{"compound": "Ni3Pt3CoMn", "space_group": "Pmm2", "system": "periodic 1/1 multilayer", "method": "GGA-PBEsol", "average bond length from Co to its 12 closest atoms [Å]": 2.594}